Simulation summary

1. Ti$_{2}$SnMoS$_{8}$ (No. 25): PBEsol+DMFT largest screened d-shell local moment in the paramagnetic phase 0.245 μB, maximum instantaneous local moment of a d shell 1.775 μB, quasi-particle mass in units of the bare band mass 1.171
2. CaPtFeGe$_{2}$ (No. 119), lattice fixed to that of CaCuFeGe$_{2}$: PBEsol+DMFT largest screened d-shell local moment in the paramagnetic phase 0.593 μB, maximum instantaneous local moment of a d shell 1.849 μB, quasi-particle mass in units of the bare band mass 1.499